AgMnS2 (space group P-1)
functional: HSE06
theoretical minimum direct band gap: 1.49 eV

Sr3Rh3Cu8 (space group Immm)
functional: r2SCAN
occupation n_4d per Rh atom: 8.8
barycentre of the filled part of the Rh 4d band referenced to the Fermi energy: -1.75 eV
occupation n_3d per Cu atom: 9.8
barycentre of the filled part of the Cu 3d band referenced to the Fermi energy: -2.83 eV

ZrNi2B2 (space group Cmc21)
functional: r2SCAN
CIELAB lightness L*: 79
CIELAB a*: -1
CIELAB b* (+ yellow, − blue): 8
chroma in the CIE L*a*b* colour space: 8

Nb3MoCo2 (space group Fmm2)
functional: r2SCAN
modulus of the cobalt nuclear quadrupole coupling e²Qq/h: 11.9 MHz
frequency of the uppermost Co NQR line: 2.40 MHz

Cu3NiO6 (space group Cmmm)
functional: r²SCAN+U
fractional change in magnetic moment per fractional change in volume: 0.30
incompressibility K: 179 GPa

Ti3V3N (space group Fd-3m)
functional: r2SCAN
450 nm reflectance: 58 %
550 nm reflectance: 60 %
633 nm reflectance: 60 %
650 nm reflectance: 59 %

Ga17Al12 (space group I-43m)
functional: r2SCAN
absorption cross section per unit volume of a small sphere in water from 400 to 700 nm: 2.2 μm²/μm³
absorption cross section per unit volume of a small sphere in water from 700 to 1350 nm: 0.59 μm²/μm³

antiperovskite Nd3InN (space group Pm-3m)
functional: r2SCAN
Fermi-level density of states: 0.36 per eV per atom